Calculated properties

- c-In2O3, Zn_In-Mg_In, charge -1, spin 1/2, on the In site with 6 O at a mean 2.18 Å and the In site with 6 O at a mean 2.19 Å, about C1 symmetry, nucleus: O with 1 Zn at 2.10 Å, 1 Mg at 2.12 Å and 2 In at 2.14 to 2.20 Å, 2.87 Å from the atom with the most spin: PBEsol on HSE06 geometries (remark: this charge is never the stable one) isotropic ¹⁷O hyperfine coupling a -2.60 MHz, axial ¹⁷O hyperfine coupling b (A∥ = a + 2b) -9.93 MHz, quadrupole coupling eQVzz/h of ¹⁷O -2.60 MHz, net spin on the atom (in its Voronoi cell) 0.063 electrons
- clean m-ZrO2(-111), Zr atom (bonded to 3 N, H and 5 C, and to O of the surface) of intact adsorbed ZrCp(NMe2)3, coverage 0.75 per nm²: PBEsol ΔSCF on r²SCAN+rVV10 geometries (remark: not checked against measurements; less sure for a transition metal in a compound) core-level Zr 3d5/2 binding-energy shift (relative to Zr bonded to 3 N and 5 C in gaseous ZrCp(NMe2)3) 1.34 eV
- surface reaction AlI3* → AlI2* + I* on RhAl (110), Al/Rh-terminated, carrying 4.9 I per nm² beforehand, 1.01 nm² cell: harmonic transition-state theory on optB88-vdW//rev-vdW-DF2 (remark: the same calculation in rev-vdW-DF2 missed its lab check on clean surfaces' barriers; an adsorbed state may be short-lived; the barrier may be too high, as the path starts above the reactants' lowest state; no saddle, and the path may rise further; may be too fast, as any rise to the separated fragments isn't counted) log10 of the forward rate constant in s⁻¹ (200 °C) 8.0, log10 of the forward rate constant in s⁻¹ (300 °C) 8.8, log10 of the forward rate constant in s⁻¹ (400 °C) 9.4
- HfB2 [P6/mmm, hexagonal], V_Hf^{0}, removed Hf referred to the pure element: RPBE on rescaled r²SCAN geometries (remark: not checked against measurements) defect formation energy 4.36 eV
- entrance complex for the WOF3 + GeH3F abstraction channel of the gas-phase WOF4 + GeH3 reaction, doublet: PW6B95-D3(BJ)//ωB97X-D3(BJ) (remark: not checked against measurements; strong spin-orbit coupling is left out) enthalpy at 298 K relative to the separated reactants -22.8 kJ/mol
- the aqueous cleavage of the Si-Ge bond of Si(OH)2-Ge on an edge of a ten-atom cage cut from silicon and capped with H, as on a (100) face, with Si elsewhere (a cluster model of SiGe) by F⁻, 3 further explicit waters, etchant at 1 mol/L, associative path: r²SCAN-D4/SMD//B3LYP-D4 (remark: this method missed its lab check; the change with temperature is unreliable; ωB97M-V's barriers for Ge and SiGe are far above those from measured etch rates) log10 of the Eyring rate per bond in s⁻¹ (80 °C, 1 mol/L of etchant) 6.8
- excess argon atom in a-WSi2, in one cell, at the highest saddle of the easiest endless path, with nearby atoms W 2.59, Si 2.61, Si 2.62, Si 2.65, Si 2.70, W 3.21, W 3.32 Å away: r²SCAN (remark: a learned potential made the glass) Bader charge of Ar -0.19 e, rough partial volume of Ar 35.0 Å³, largest displacement of a host atom (one of Si) 1.30 Å
- Ru substituting for Al at the (211) twin boundary in θ-CuAl2, 2.71 solute atoms per nm²: r²SCAN + Landauer transport (remark: this method missed its lab check on pure metals' clean boundaries; may include another fault beside the boundary; may not be converged) specific resistance added to the clean boundary's 0.467 fΩ m², specific resistance 1.38 fΩ m², mean electron reflection probability 56.8 %, Landauer conductance per area 0.4110 ×10¹⁵ S/m²
- interstitial F near the interface of amorphous Al2O3 on amorphous InGaZnO4, 6.3 Å into the amorphous InGaZnO4 from interface 2, bonded to 2 In at charge +1, bonded to 2 In + 1 Zn at charge -1: HSE (remark: one site in one model; includes a wider rearrangement of the stack; involves a charge at which the stack's own anions bond to each other; the defect moves or rebonds away from this site; not converged with the cell's size; its depth differs with its charge; this method missed its lab check) effective correlation energy U (charge 0) -1.20 eV
- the gas-phase ligand exchange MoO2I2 + TiCl4 → MoO2ClI + TiCl3I: transition-state theory with Eckart tunneling on ωB97M-V//ωB97X-D3(BJ) (remark: not checked against measurements) log10 of the rate constant in cm³ molecule⁻¹ s⁻¹ (100 °C, high-pressure limit) -20.0, log10 of the rate constant in cm³ molecule⁻¹ s⁻¹ (200 °C, high-pressure limit) -19.1, log10 of the rate constant in cm³ molecule⁻¹ s⁻¹ (300 °C, high-pressure limit) -18.4, log10 of the rate constant in cm³ molecule⁻¹ s⁻¹ (400 °C, high-pressure limit) -18.0
- hydroxylated m-HfO2(001) slab with 7.6 bridge-bonded OH per nm² of surface, O atom (bonded to C; accepting an H bond from O) of intact adsorbed CO2, coverage 0.95 per nm²: r²SCAN ΔSCF on r²SCAN+rVV10 geometries (remark: not checked against measurements; a bond of the surface opens) core-level O 1s binding-energy shift (relative to O bonded to C in gaseous CO2) -5.15 eV, initial-state part of the O 1s shift (relative to O bonded to C in gaseous CO2) -2.89 eV, final-state (screening) part of the O 1s shift (relative to O bonded to C in gaseous CO2) -2.26 eV
- Li atom inserted into amorphous Ni50Ta50, relaxed from the largest voids, mean over sites: r²SCAN (remark: a learned potential made the glass) Bader charge of Li (at rest) 0.80 e, Bader volume of Li (at rest) 2.6 Å³, magnetic moment of Li (at rest) 0 μB, distance from Li to its nearest atom (at rest) 2.20 Å
- H/Ge(111) at a coverage of one H on every top-layer Ge atom, etch step (*Ge)SiH2F + HCl(g) → *GeH + SiH2ClF(g) (HCl breaking the last Si-Ge back bond), 1.25 nm² cell: HSE06-D3(BJ)//r²SCAN+rVV10 with a CCSD(T) cluster correction (remark: not checked against measurements) adsorption energy before reaction (negative if bound) -0.23 eV, reaction energy (from the separated reactants to the separated products) -0.62 eV, reaction energy (from the separated reactants to the adsorbed products, before desorption) -0.85 eV, desorption energy of the gaseous product 0.22 eV
- Ta3N5 in the amorphous state, one N2 molecule, at one cell's lowest site, centred 2.73 Å from the nearest atom of the undisturbed glass, closest contact N to Ta 2.56 Å, at rest: r²SCAN+rVV10 (remark: a learned potential made the glass; for the intact gas, which may also react with the glass) Bader charge of the molecule -0.10 e, bond length in the molecule 1.114 Å, largest displacement of an atom of the glass 0.10 Å, strain energy of the glass 0.09 eV
- F-43m InAs with [Sb_As] = 1.1×10²¹ cm⁻³ (6.25% of As sites), periodic array of neutral dopants, at the undoped r2SCAN+rVV10 lattice, no spin-orbit coupling: HSE06 on r²SCAN geometries (remark: not checked against measurements) number of free carriers per dopant in the host's bands 0.00, theoretical band gap of the undoped host 0.377 eV, theoretical gap between the doped cell's filled and empty bands (at the sampled k-points) 0.410 eV
- Si(100)-2×1 with the dangling bond of every dimer atom saturated by one F, etch step (*Si)2(*SiF)SiF → the surface without it + SiF2(g) (SiF2 leaving, with its neighbour's F; doped with P; P in place of a subsurface Si, two bonds from the site), 1.18 nm² cell: rev-vdW-DF2//r²SCAN+rVV10 (remark: not checked against measurements; a state is metallic, and so sensitive to the k-mesh; for the first to leave a perfect terrace; for very heavy doping, and the dopant's effect is uncertain by about 0.1 eV) reaction energy (to the adsorbed products, before desorption) 3.18 eV
- amorphous Co35Ti65, melt-quenched, begun with parallel moments: LDA on PBEsol geometries (remark: a learned potential made the glass) mean size of an atom's magnetic moment 0.00 μB, largest size of an atom's magnetic moment 0.00 μB
- gas-phase dissociation NbF4(NHtBu)⁻ → NbF3(NHtBu) + F⁻: ωB97M-V//ωB97X-D3(BJ) (remark: not checked against measurements) dissociation energy at 0 K 3.61 eV
- B-decorated Σ3(110) twist GB in bcc-W, interstitial, 2.35 solute atoms per nm²: PBEsol + SOC + Landauer transport (remark: the same calculation in r2SCAN missed its lab check on pure metals' clean boundaries; the functionals differ widely on the added resistance; may not be converged) specific resistance added to the clean boundary's -0.14 fΩ m², specific resistance 1.50 fΩ m², mean electron reflection probability 52.9 %, Landauer conductance per area 0.3531 ×10¹⁵ S/m²
- amorphous SiOₓ with x = 1.75 (modelled as Si40O70), reaction Si-Si + NH3 → Si-NH2 + H-Si of one molecule with one Si-Si bond, at one 2.3 Å bond picked for a low product, with the attacked Si bonded to 3 O and 1 Si, and the leaving Si to 3 O and 1 Si at angles of 110°, 110° and 111° to the bond: transition-state theory on r²SCAN+rVV10 (remark: not checked against measurements; the glass is a bond-switching model; other bonds change too; may be several orders of magnitude too high; no tunnelling or back reaction) log10 of the rate constant in s⁻¹ (once the molecule is beside the bond, 25 °C) -23.1, log10 of the rate per bond in s⁻¹ (in equilibrium with the gas at 1 bar, 25 °C) -31.4
- hydrogen-terminated 4H-SiC(11-20) surface, reaction NH3(g) + H* → NH2* + H2(g) (exchange with a surface group; the two bonds swap partners) at a surface Si atom, 1.07 nm² cell: RPBE//r²SCAN+rVV10 (remark: not checked against measurements) adsorption energy before reaction (negative if bound) 0.04 eV, reaction energy (from the separated reactants to the separated products) -0.03 eV, reaction energy (from the separated reactants to the adsorbed products, before desorption) -0.01 eV, desorption energy of the gaseous product -0.02 eV
- Mg adatom on free-standing 1H-MoSe2 monolayer with a MoSe_3 vacancy cut from the upper face, one Mo removed with three of its Se neighbours: rev-vdW-DF2 on r²SCAN+rVV10 geometries (remark: not checked against measurements; leaving the opening costs more) barrier to pass through the sheet from where it lands (from above) 0.33 eV, barrier to pass through the sheet from where it lands (from below) 0.03 eV
- B at the Σ11 (113)[1-10] symmetric tilt grain boundary in fcc Ag, one solute atom per 0.70 nm²: GGA-PBEsol (remark: the same calculation in r2SCAN missed its lab check) segregation energy from an interstitial site in bulk Ag (negative if bound) (most stable site) -0.64 eV
- clean InP(110), reaction H2O(g) → OH* + H* (dissociative adsorption; OH goes to the In atom and H to the P atom) at two bonded surface atoms (bare In and bare P), 1.47 nm² cell: r²SCAN+rVV10 (remark: not checked against measurements) adsorption energy before reaction (negative if bound) -0.99 eV, reaction energy (from the separated reactants to the product) 0.35 eV, reaction energy (from the separated reactants to the product, at the best site found) -0.47 eV